Relaxed structures from a DFT study of interstitial O near the interface of SiO2 on the polar faces of 4H-SiC

They can include metastable forms and reference structures, such as a clean host or a free molecule. Learned potentials proposed many of the starting structures, and made any amorphous part.

A periodic cell (C91H8O64Si120), relaxed in r2SCAN:
283
Lattice="11.0972 0 0 -0.4268 11.089 0 -0.8096 0.6209 25.9901" pbc="T T T"
C 4.04 4.66 0.493
C 4.913 1.67 0.602
C 3.141 7.649 0.62
C 10.824 0.128 0.746
C 7.936 1.056 0.728
C 1.864 2.405 0.742
C 0.948 5.322 0.722
C 6.123 6.889 0.71
C 8.242 9.044 0.694
C 2.287 10.586 0.72
C 9.991 3.067 0.775
C 7.013 3.91 0.765
C 9.154 6.083 0.805
C 0.137 8.304 0.761
C 5.272 9.833 0.776
Si 3.605 2.925 1.212
Si 2.734 5.877 1.168
Si 6.574 2.194 1.327
Si 5.718 5.147 1.289
Si 7.825 7.337 1.35
Si 1.844 8.841 1.294
Si 7.001 10.334 1.266
Si 4.007 11.087 1.306
Si 1.433 0.682 1.357
Si 0.584 3.598 1.372
Si 8.717 4.332 1.381
Si -0.254 6.604 1.419
Si 4.838 8.109 1.352
Si 9.948 9.516 1.358
Si 9.609 1.379 1.484
C 3.601 2.933 3.143
C 2.739 5.87 3.131
C 1.44 0.691 3.24
C 6.578 2.163 3.218
C 5.717 5.124 3.187
C 7.845 7.329 3.234
C 1.836 8.834 3.169
C 9.954 9.535 3.238
C 6.998 10.317 3.192
C 4.005 11.112 3.165
C 9.579 1.397 3.32
C 0.603 3.627 3.251
C 8.723 4.365 3.254
C -0.244 6.59 3.272
C 4.819 8.115 3.264
Si 6.139 0.443 3.841
Si 3.153 1.224 3.828
Si 5.297 3.392 3.832
Si 2.323 4.153 3.814
Si 1.477 7.103 3.833
Si 6.557 8.576 3.849
Si 3.509 9.421 3.756
Si 0.186 1.915 3.909
Si 8.282 2.641 3.88
Si 10.432 4.86 3.881
Si 7.427 5.596 3.852
Si 4.445 6.345 3.852
Si 9.558 7.816 3.878
Si 0.56 10.053 3.859
Si 8.688 10.762 3.892
C 3.298 9.655 5.597
C 6.152 0.402 5.742
C 3.138 1.241 5.736
C 5.324 3.313 5.737
C 2.333 4.155 5.728
C 7.462 5.569 5.749
C 1.486 7.111 5.727
C 0.176 1.919 5.785
C 8.292 2.629 5.765
C 10.446 4.859 5.763
C 4.538 6.167 5.752
C 9.589 7.808 5.764
C 6.624 8.531 5.755
C 0.489 10.08 5.755
C 8.667 10.762 5.775
O 3.759 8.398 6.046
Si 1.446 0.689 6.388
Si 9.565 1.394 6.383
Si 6.596 2.104 6.376
Si 3.598 2.923 6.379
Si 0.639 3.641 6.376
Si 8.746 4.349 6.375
Si 5.781 4.994 6.377
Si 2.779 5.866 6.376
Si -0.205 6.585 6.361
Si 7.91 7.293 6.374
Si 1.782 8.883 6.356
Si 9.945 9.548 6.397
Si 6.984 10.264 6.405
Si 4.001 11.143 6.391
Si 5.135 7.762 6.516
C -0.191 6.579 8.243
C 1.482 0.671 8.284
C 9.584 1.384 8.259
C 6.597 2.105 8.264
C 3.625 2.881 8.284
C 0.657 3.627 8.258
C 8.752 4.343 8.256
C 5.763 5.074 8.267
C 2.78 5.841 8.277
C 7.892 7.306 8.255
C 1.921 8.809 8.253
C 10.009 9.529 8.284
C 7.024 10.264 8.294
C 4.046 11.009 8.284
C 4.972 7.999 8.351
Si 9.195 6.097 8.841
Si 7.888 0.901 8.925
Si 4.897 1.643 8.947
Si 1.921 2.398 8.924
Si 10.057 3.096 8.857
Si 7.02 3.828 8.859
Si 4.055 4.6 8.925
Si 1.073 5.345 8.911
Si 3.212 7.561 8.904
Si 0.213 8.3 8.897
Si 8.308 9.029 8.918
Si 5.331 9.763 8.928
Si 2.337 10.523 8.908
Si -0.657 11.259 8.909
Si 6.224 6.775 8.962
C 10.069 3.083 10.721
C 7.008 3.827 10.709
C 9.186 6.105 10.691
C 7.894 0.907 10.837
C 1.923 2.401 10.833
C 4.058 4.601 10.835
C 1.071 5.335 10.824
C 6.2 6.799 10.837
C 3.209 7.562 10.82
C 0.211 8.288 10.792
C 8.309 9.029 10.814
C 5.323 9.772 10.834
C 2.341 10.518 10.802
C -0.654 11.264 10.804
C 4.896 1.641 10.876
Si 8.754 4.34 11.123
Si 1.487 0.667 11.415
Si 5.793 5.067 11.422
Si -0.235 6.553 11.41
Si 7.91 7.282 11.423
Si 1.914 8.793 11.423
Si 10.029 9.533 11.407
Si 9.603 1.414 11.464
Si 6.623 2.146 11.47
Si 3.616 2.892 11.509
Si 0.622 3.614 11.464
Si 2.783 5.837 11.461
Si 4.919 8.045 11.477
Si 7.034 10.265 11.456
Si 4.035 10.987 11.486
C 8.756 4.328 12.848
C 1.492 0.668 13.274
C 5.832 5.062 13.3
C -0.266 6.526 13.315
C 7.923 7.259 13.317
C 1.894 8.788 13.3
C 10.033 9.548 13.279
C 7.035 10.267 13.346
C 9.601 1.442 13.442
C 6.635 2.162 13.405
C 0.582 3.617 13.42
C 2.8 5.85 13.37
C 4.935 8.043 13.423
C 4.033 10.969 13.41
C 3.598 2.91 13.475
Si 7.655 5.425 13.828
Si 8.373 2.866 13.903
Si 10.215 4.783 13.871
Si 4.569 6.286 13.942
Si 1.44 7.065 13.909
Si 9.617 7.807 13.875
Si 0.634 10.037 13.898
Si 8.745 10.768 13.945
Si 6.181 0.414 13.982
Si 3.178 1.137 13.973
Si 0.242 1.865 14.004
Si 5.362 3.397 13.988
Si 6.678 8.515 13.986
Si 3.57 9.206 14.045
Si 2.263 4.186 14.055
C 8.741 4.393 15.173
H 1.282 7.143 15.356
O 9.56 7.948 15.507
O 0.685 10.206 15.545
O 6.055 0.418 15.598
O 2.972 1.019 15.606
O 5.516 3.607 15.622
O 4.797 6.151 15.574
O 7.004 8.559 15.62
O 8.75 10.518 15.579
O 0.443 1.655 15.666
O 2.006 4.474 15.672
O 3.334 8.934 15.663
Si 1.545 0.54 16.234
Si 8.502 9.008 16.152
H 8.723 4.434 16.259
Si 5.19 4.901 16.543
H 10.403 1.746 17.105
Si 2.404 5.124 17.113
O 2.448 6.741 17.112
Si 3.083 8.239 17.124
Si 6.219 0.745 17.157
O 7.447 1.784 17.312
O 3.883 4.558 17.431
O 6.28 5.274 17.671
O 8.762 8.967 17.722
O 4.883 1.456 17.757
O 4.546 8.175 17.797
O 1.232 11.503 17.836
O 6.08 10.407 17.885
O 10.011 1.526 17.962
O 2.091 9.1 18.074
O 1.498 4.571 18.335
Si 8.601 2.155 18.383
O 8.724 3.777 18.514
Si 5.579 9.064 18.649
O 8.952 6.484 18.699
Si 1.477 10.321 18.947
Si 8.393 7.988 18.95
O 6.781 8.064 19.055
Si 4.558 2.213 19.158
O 2.997 2.603 19.3
Si 5.888 5.034 19.268
O 5.497 3.478 19.43
Si 8.707 5.079 19.483
O 0.058 10.017 19.647
Si 1.881 3.703 19.665
H 4.837 5.929 19.741
O 8.143 1.461 19.773
O 4.847 9.544 19.994
O 7.236 5.23 20.145
O 0.53 2.991 20.209
O 2.5 10.663 20.177
O 4.969 1.154 20.299
O 9.047 8.585 20.288
O 9.81 4.873 20.637
Si 4.053 10.758 20.679
Si 10.085 9.703 20.817
O 2.423 4.668 20.882
Si 8.656 1.176 21.273
Si -0.519 3.605 21.297
O 9.242 10.997 21.299
O 9.511 2.484 21.723
O 1.026 6.716 21.746
O -0.238 9.051 22.082
O 7.34 0.937 22.207
Si 1.634 5.27 22.173
O 4.509 10.666 22.232
O 0.401 4.231 22.5
Si 0.176 7.655 22.756
Si 5.606 11.542 23.062
O 9.943 6.817 23.198
O 2.51 5.555 23.505
O 5.203 1.608 23.796
O 1.121 7.929 24.048
O 8.811 4.479 24.091
O 4.077 3.735 24.184
O 2.603 1.605 24.33
O 9.741 2.054 24.306
O 5.064 6.017 24.316
O 3.913 8.206 24.265
O 6.648 8.272 24.28
O 2.357 10.134 24.313
O 8.679 10.395 24.324
O 6.133 10.685 24.315
O -0.03 11.264 24.302
Si 9.566 5.897 24.466
Si 3.658 5.207 24.598
Si 4.053 2.239 24.712
Si 5.293 7.541 24.827
Si 2.418 8.582 24.759
Si 7.287 9.695 24.834
Si 1.471 11.345 24.87
Si 9.607 11.646 24.872
Si 8.775 3.141 25.038
O 7.425 2.153 25.317
O -0.116 5.687 25.28
O 8.516 6.778 25.345
H 0.971 3.039 25.636
H 6.238 4.521 25.66
H -0.722 8.869 25.658
H 4.443 10.432 25.673

A periodic cell (C91H8O64Si120, charge +1, net moment 1 μB), relaxed in r2SCAN:
283
Lattice="11.0972 0 0 -0.4268 11.089 0 -0.8096 0.6209 25.9901" pbc="T T T"
C 4.07 4.63 0.419
C 3.176 7.637 0.541
C 4.937 1.647 0.621
C 0.946 5.287 0.603
C 6.174 6.87 0.621
C 10.859 0.113 0.743
C 7.971 1.038 0.715
C 1.894 2.383 0.737
C 7.06 3.871 0.7
C 8.286 9.026 0.674
C 5.316 9.854 0.709
C 2.328 10.562 0.727
C 10.017 3.048 0.755
C 9.184 6.062 0.779
C 0.193 8.29 0.776
Si 2.71 5.845 0.996
Si 3.633 2.91 1.199
Si 5.77 5.114 1.17
Si 4.894 8.125 1.208
Si 7.043 10.327 1.24
Si 6.602 2.176 1.321
Si 0.607 3.581 1.347
Si 7.856 7.326 1.319
Si 1.91 8.817 1.305
Si 4.039 11.055 1.333
Si 1.468 0.661 1.357
Si 8.745 4.312 1.361
Si -0.218 6.583 1.393
Si 9.991 9.501 1.356
Si 9.642 1.366 1.475
C 2.68 5.82 2.882
C 3.628 2.909 3.143
C 5.759 5.101 3.074
C 4.902 8.1 3.09
C 1.48 0.668 3.243
C 6.599 2.16 3.215
C 0.622 3.612 3.234
C 8.736 4.357 3.24
C 7.881 7.32 3.211
C 1.922 8.796 3.208
C 10.011 9.52 3.242
C 7.041 10.312 3.171
C 4.045 11.034 3.22
C 9.61 1.389 3.314
C -0.216 6.567 3.256
Si 4.419 6.336 3.355
Si 6.177 0.435 3.843
Si 3.195 1.184 3.841
Si 5.314 3.41 3.813
Si 2.347 4.154 3.775
Si 7.433 5.598 3.824
Si 1.521 7.051 3.809
Si 6.59 8.568 3.805
Si 3.625 9.292 3.835
Si 0.22 1.899 3.904
Si 8.304 2.635 3.874
Si 10.447 4.844 3.872
Si 9.59 7.803 3.871
Si 0.634 10.022 3.865
Si 8.734 10.751 3.883
O 3.947 6.232 4.871
C 6.179 0.425 5.744
C 5.323 3.406 5.734
C 2.351 4.148 5.732
C 7.445 5.594 5.734
C 1.507 7.055 5.745
C 6.593 8.571 5.725
C 3.631 9.289 5.75
C 3.198 1.179 5.751
C 0.213 1.901 5.785
C 8.305 2.633 5.761
C 10.449 4.849 5.76
C 9.592 7.805 5.761
C 0.638 10.026 5.766
C 8.737 10.757 5.77
C 4.486 6.357 6.162
Si 1.495 0.668 6.399
Si 9.592 1.397 6.383
Si 6.595 2.144 6.375
Si 3.619 2.908 6.381
Si 0.65 3.632 6.382
Si 8.739 4.359 6.371
Si -0.207 6.575 6.374
Si 7.87 7.327 6.36
Si 1.923 8.783 6.384
Si 10.024 9.529 6.395
Si 7.028 10.285 6.391
Si 4.049 11.027 6.386
Si 5.789 5.078 6.468
Si 2.731 5.834 6.522
Si 4.921 8.129 6.485
C 7.862 7.336 8.245
C 1.486 0.674 8.293
C 9.582 1.393 8.26
C 6.586 2.132 8.267
C 3.618 2.896 8.291
C 0.643 3.631 8.271
C 8.734 4.359 8.257
C 5.751 5.103 8.329
C -0.215 6.581 8.26
C 1.915 8.795 8.285
C 10.018 9.537 8.284
C 7.02 10.285 8.292
C 4.042 11.026 8.293
C 2.717 5.832 8.394
C 4.9 8.095 8.354
Si 9.164 6.116 8.845
Si 7.882 0.919 8.928
Si 1.915 2.404 8.938
Si 10.044 3.105 8.866
Si 7.011 3.846 8.888
Si 6.178 6.838 8.941
Si 0.204 8.299 8.916
Si 8.304 9.049 8.917
Si 2.339 10.523 8.927
Si -0.656 11.267 8.918
Si 4.887 1.657 8.952
Si 4.032 4.607 8.97
Si 1.028 5.339 8.974
Si 3.186 7.569 8.968
Si 5.321 9.806 8.972
C 10.052 3.096 10.73
C 6.993 3.842 10.731
C 9.159 6.124 10.697
C 7.882 0.925 10.842
C 1.909 2.415 10.848
C 6.17 6.835 10.83
C 0.195 8.297 10.81
C 8.297 9.048 10.815
C 2.33 10.527 10.818
C -0.665 11.278 10.812
C 4.882 1.656 10.886
C 4.04 4.611 10.869
C 1.036 5.341 10.872
C 3.193 7.575 10.865
C 5.315 9.799 10.865
Si 8.736 4.36 11.141
Si 1.473 0.68 11.433
Si 5.775 5.095 11.436
Si -0.266 6.568 11.44
Si 7.884 7.306 11.429
Si 10.014 9.548 11.423
Si 9.588 1.429 11.479
Si 6.607 2.163 11.488
Si 3.601 2.904 11.536
Si 0.599 3.622 11.496
Si 2.759 5.849 11.498
Si 4.902 8.071 11.508
Si 1.894 8.807 11.453
Si 7.025 10.287 11.475
Si 4.019 11.007 11.511
C 8.747 4.343 12.863
C 1.478 0.681 13.289
C 5.821 5.082 13.311
C -0.287 6.541 13.338
C 7.905 7.275 13.322
C 1.876 8.802 13.323
C 10.017 9.563 13.292
C 6.621 2.176 13.418
C 0.566 3.626 13.441
C 2.783 5.863 13.398
C 4.921 8.06 13.444
C 7.025 10.283 13.359
C 4.017 10.984 13.426
C 9.587 1.455 13.455
C 3.584 2.921 13.492
Si 7.64 5.442 13.843
Si 8.357 2.883 13.921
Si 10.198 4.798 13.897
Si 1.419 7.08 13.938
Si 9.596 7.824 13.893
Si 0.616 10.051 13.919
Si 6.166 0.427 13.999
Si 3.162 1.15 13.996
Si 0.227 1.876 14.027
Si 5.348 3.414 14.005
Si 4.555 6.303 13.967
Si 6.663 8.533 14.005
Si 8.73 10.783 13.966
Si 2.246 4.198 14.078
Si 3.553 9.221 14.069
C 8.721 4.41 15.19
H 1.254 7.159 15.383
O 9.54 7.963 15.521
O 6.039 0.418 15.609
O 2.957 1.028 15.624
O 5.506 3.624 15.634
O 4.79 6.164 15.593
O 6.99 8.575 15.634
O 0.666 10.219 15.563
O 8.737 10.532 15.597
O 0.432 1.665 15.683
O 1.985 4.479 15.688
O 3.316 8.942 15.68
Si 8.487 9.024 16.175
Si 1.531 0.549 16.258
H 8.699 4.449 16.275
Si 5.177 4.912 16.565
H 10.404 1.764 17.117
Si 2.385 5.13 17.129
O 2.429 6.746 17.123
Si 3.073 8.24 17.142
Si 6.218 0.742 17.17
O 7.45 1.778 17.304
O 3.866 4.566 17.443
O 6.266 5.279 17.693
O 8.748 8.975 17.741
O 4.887 1.457 17.77
O 4.541 8.167 17.797
O 6.077 10.401 17.89
O 1.224 11.509 17.854
O 10.011 1.533 17.97
O 2.089 9.107 18.09
O 1.473 4.563 18.336
Si 8.596 2.156 18.382
O 8.707 3.779 18.509
O 8.938 6.483 18.7
Si 5.569 9.059 18.654
Si 8.379 7.985 18.963
Si 1.467 10.323 18.963
O 6.768 8.06 19.069
Si 4.549 2.211 19.17
O 2.983 2.587 19.285
Si 5.878 5.036 19.292
O 5.476 3.482 19.449
Si 8.697 5.076 19.483
O 0.041 10.011 19.642
Si 1.866 3.681 19.655
O 8.132 1.457 19.768
H 4.831 5.934 19.768
O 4.823 9.542 19.987
O 0.518 2.969 20.204
O 7.232 5.225 20.16
O 2.48 10.663 20.201
O 4.952 1.153 20.316
O 9.035 8.576 20.302
O 9.809 4.865 20.628
Si 4.038 10.753 20.686
Si 10.075 9.698 20.815
O 2.416 4.645 20.867
Si 8.65 1.17 21.265
Si -0.528 3.593 21.287
O 9.237 10.994 21.299
O 9.497 2.48 21.723
O 1.019 6.696 21.727
O -0.235 9.047 22.074
O 7.338 0.93 22.201
Si 1.627 5.249 22.151
O 4.514 10.645 22.234
O 0.392 4.218 22.492
Si 0.166 7.64 22.727
Si 5.62 11.512 23.055
O 9.916 6.815 23.156
O 2.525 5.519 23.472
O 5.222 1.552 23.832
O 1.128 7.907 24.015
O 8.76 4.456 24.061
O 4.135 3.697 24.159
O 5.091 5.997 24.241
O 3.942 8.195 24.201
O 6.698 8.255 24.214
O 9.77 2.044 24.299
O 2.379 10.132 24.267
O 8.723 10.38 24.312
O 6.173 10.654 24.297
O 0.003 11.252 24.309
O 2.618 1.604 24.35
Si 9.524 5.875 24.401
Si 3.695 5.171 24.533
Si 4.078 2.214 24.721
Si 5.333 7.524 24.737
Si 2.44 8.576 24.688
Si 7.332 9.67 24.802
Si 1.504 11.33 24.868
Si 9.638 11.636 24.863
Si 8.787 3.123 25.016
O -0.167 5.62 25.202
O 7.451 2.123 25.31
O 8.521 6.768 25.326
H 1.001 3.013 25.631
H 6.315 4.437 25.599
H 4.488 10.543 25.609
H -0.637 8.87 25.67

A periodic cell (C91H8O64Si120, charge -1, net moment 1 μB), relaxed in r2SCAN:
283
Lattice="11.0972 0 0 -0.4268 11.089 0 -0.8096 0.6209 25.9901" pbc="T T T"
C 4.066 4.623 0.468
C 4.926 1.632 0.629
C 3.145 7.623 0.607
C 7.948 1.038 0.734
C 1.878 2.389 0.747
C 0.953 5.297 0.686
C 6.155 6.852 0.671
C 8.258 9.026 0.694
C 5.288 9.824 0.749
C 2.307 10.58 0.715
C 10.84 0.113 0.753
C 10 3.05 0.772
C 7.027 3.888 0.771
C 9.173 6.065 0.81
C 0.15 8.287 0.756
Si 2.737 5.818 1.129
Si 3.623 2.896 1.225
Si 6.586 2.174 1.346
Si 5.728 5.125 1.292
Si 4.863 8.084 1.27
Si 1.853 8.846 1.295
Si 7.014 10.319 1.265
Si 1.452 0.67 1.368
Si 0.594 3.583 1.372
Si 8.728 4.318 1.392
Si -0.226 6.587 1.428
Si 7.842 7.317 1.35
Si 9.967 9.498 1.368
Si 4.018 11.041 1.355
Si 9.622 1.365 1.489
C 2.72 5.712 3.007
C 4.992 8.092 3.112
C 1.79 8.915 3.128
C 6.588 2.146 3.234
C 3.623 2.873 3.156
C 5.725 5.104 3.19
C 7.883 7.313 3.234
C 7.019 10.32 3.188
C 4.021 11.026 3.233
C 1.45 0.697 3.25
C 9.587 1.388 3.325
C 0.592 3.601 3.251
C 8.735 4.358 3.263
C -0.199 6.582 3.281
C 9.959 9.532 3.25
Si 3.181 1.166 3.849
Si 5.306 3.387 3.838
Si 2.325 4.093 3.78
Si 4.395 6.331 3.835
Si 1.612 7.114 3.804
Si 6.621 8.578 3.845
Si 0.572 10.06 3.846
Si 6.147 0.425 3.857
Si 0.193 1.905 3.911
Si 8.291 2.636 3.885
Si 10.452 4.864 3.88
Si 7.427 5.588 3.852
Si 9.599 7.799 3.877
Si 3.538 9.273 3.88
Si 8.705 10.757 3.892
O 3.292 7.593 4.269
C 5.323 3.37 5.749
C 2.345 4.126 5.717
C 6.594 8.566 5.741
C 6.174 0.423 5.76
C 3.182 1.185 5.762
C 0.198 1.902 5.792
C 8.301 2.634 5.772
C 10.45 4.853 5.768
C 7.457 5.589 5.753
C 4.518 6.28 5.788
C 1.485 7.075 5.767
C 9.586 7.81 5.769
C 3.62 9.377 5.811
C 0.613 10.04 5.761
C 8.719 10.759 5.779
Si 1.481 0.672 6.394
Si 9.581 1.398 6.384
Si 6.593 2.136 6.378
Si 3.614 2.902 6.377
Si 0.648 3.635 6.371
Si 8.741 4.362 6.37
Si 5.762 5.083 6.396
Si 2.781 5.842 6.38
Si -0.215 6.581 6.369
Si 7.869 7.325 6.361
Si 4.878 8.062 6.37
Si 1.913 8.815 6.388
Si 10.012 9.535 6.39
Si 7.012 10.28 6.395
Si 4.042 11.06 6.418
C 7.868 7.334 8.246
C 1.483 0.676 8.295
C 9.582 1.395 8.264
C 6.591 2.131 8.272
C 3.62 2.893 8.291
C 0.652 3.632 8.261
C 8.741 4.359 8.259
C 5.749 5.101 8.28
C 2.767 5.842 8.292
C -0.21 6.585 8.257
C 4.894 8.068 8.279
C 1.909 8.807 8.291
C 10.014 9.539 8.286
C 7.018 10.283 8.295
C 4.043 11.042 8.317
Si 9.168 6.116 8.835
Si 7.88 0.92 8.921
Si 1.917 2.407 8.925
Si 10.049 3.11 8.854
Si 7.008 3.855 8.859
Si 4.043 4.612 8.927
Si 1.06 5.351 8.913
Si 6.17 6.832 8.898
Si 3.192 7.571 8.917
Si 0.203 8.306 8.905
Si 8.301 9.048 8.906
Si 5.312 9.79 8.929
Si 2.337 10.532 8.923
Si -0.658 11.269 8.909
Si 4.891 1.665 8.954
C 10.058 3.098 10.723
C 6.996 3.847 10.713
C 9.166 6.122 10.69
C 7.884 0.925 10.839
C 1.914 2.413 10.841
C 4.045 4.613 10.841
C 1.056 5.347 10.832
C 6.172 6.833 10.802
C 3.197 7.572 10.833
C 0.197 8.3 10.803
C 8.301 9.048 10.809
C 5.315 9.789 10.841
C 2.331 10.53 10.817
C -0.662 11.277 10.809
C 4.888 1.66 10.888
Si 8.741 4.357 11.12
Si 1.477 0.68 11.42
Si 5.779 5.095 11.404
Si -0.252 6.565 11.408
Si 7.887 7.303 11.401
Si 1.901 8.804 11.428
Si 10.018 9.546 11.407
Si 9.594 1.428 11.461
Si 6.614 2.166 11.469
Si 3.607 2.906 11.512
Si 0.611 3.626 11.465
Si 2.769 5.848 11.464
Si 4.906 8.064 11.473
Si 7.026 10.282 11.452
Si 4.027 11.004 11.489
C 8.747 4.342 12.847
C 1.481 0.681 13.282
C 5.821 5.083 13.291
C -0.28 6.538 13.316
C 7.906 7.275 13.304
C 1.882 8.8 13.308
C 10.02 9.562 13.282
C 7.026 10.282 13.346
C 9.59 1.456 13.448
C 6.626 2.178 13.407
C 0.571 3.629 13.426
C 2.787 5.862 13.377
C 4.923 8.057 13.424
C 4.023 10.984 13.415
C 3.587 2.924 13.481
Si 7.643 5.442 13.819
Si 8.363 2.882 13.903
Si 10.203 4.797 13.872
Si 4.558 6.301 13.94
Si 1.425 7.077 13.912
Si 9.601 7.819 13.866
Si 0.622 10.049 13.9
Si 8.734 10.781 13.947
Si 6.173 0.428 13.979
Si 3.168 1.15 13.978
Si 0.231 1.878 14.007
Si 5.352 3.414 13.981
Si 6.666 8.529 13.98
Si 3.56 9.22 14.044
Si 2.252 4.198 14.056
C 8.727 4.411 15.172
H 1.265 7.152 15.359
O 9.543 7.953 15.5
O 6.052 0.423 15.597
O 2.963 1.029 15.613
O 5.51 3.624 15.618
O 4.788 6.165 15.575
O 6.99 8.568 15.618
O 0.674 10.215 15.551
O 8.737 10.526 15.583
O 0.434 1.664 15.673
O 1.997 4.481 15.677
O 3.327 8.945 15.666
Si 8.489 9.014 16.148
Si 1.535 0.548 16.237
H 8.706 4.453 16.258
Si 5.184 4.915 16.539
H 10.397 1.749 17.092
Si 2.397 5.131 17.113
O 2.439 6.748 17.116
Si 3.079 8.243 17.121
Si 6.217 0.745 17.155
O 7.442 1.784 17.315
O 3.879 4.571 17.432
O 6.273 5.281 17.672
O 8.752 8.962 17.718
O 4.881 1.454 17.755
O 4.544 8.171 17.79
O 1.225 11.505 17.839
O 6.078 10.406 17.882
O 10.01 1.528 17.952
O 2.095 9.105 18.079
O 1.493 4.576 18.335
Si 8.6 2.15 18.384
O 8.716 3.772 18.52
Si 5.573 9.063 18.644
O 8.944 6.478 18.701
Si 8.386 7.985 18.947
Si 1.474 10.323 18.95
O 6.774 8.063 19.056
Si 4.551 2.211 19.155
O 2.989 2.598 19.285
Si 5.881 5.034 19.267
O 5.487 3.478 19.425
Si 8.7 5.073 19.488
O 0.056 10.008 19.645
Si 1.875 3.698 19.66
H 4.831 5.928 19.744
O 8.15 1.444 19.77
O 4.833 9.544 19.981
O 7.228 5.227 20.146
O 0.521 2.987 20.195
O 2.493 10.667 20.183
O 4.962 1.154 20.298
O 9.043 8.58 20.283
O 9.804 4.865 20.64
Si 4.049 10.757 20.682
Si 10.088 9.687 20.821
O 2.425 4.65 20.879
Si 8.659 1.16 21.274
Si -0.521 3.595 21.296
O 9.248 10.984 21.3
O 9.51 2.472 21.716
O 1.025 6.685 21.748
O -0.232 9.023 22.073
O 7.34 0.922 22.196
Si 1.642 5.244 22.18
O 4.518 10.653 22.226
O 0.406 4.205 22.496
Si 0.173 7.626 22.759
Si 5.618 11.519 23.068
O 9.929 6.8 23.186
O 2.53 5.508 23.5
O 5.215 1.572 23.811
O 1.131 7.899 24.036
O 8.795 4.455 24.078
O 4.119 3.698 24.187
O 2.626 1.587 24.323
O 9.738 2.035 24.305
O 5.08 5.993 24.269
O 3.924 8.183 24.257
O 6.666 8.256 24.252
O 2.354 10.11 24.3
O 8.7 10.378 24.324
O 6.16 10.659 24.304
O -0.014 11.264 24.303
Si 9.546 5.876 24.458
Si 3.69 5.169 24.593
Si 4.073 2.208 24.738
Si 5.316 7.51 24.8
Si 2.425 8.56 24.757
Si 7.309 9.669 24.835
Si 1.49 11.333 24.875
Si 9.622 11.633 24.882
Si 8.774 3.124 25.041
O 7.425 2.14 25.32
O -0.136 5.655 25.251
O 8.505 6.753 25.344
H 0.99 3.027 25.642
H 4.45 10.487 25.647
H 6.255 4.494 25.667
H -0.724 8.845 25.654
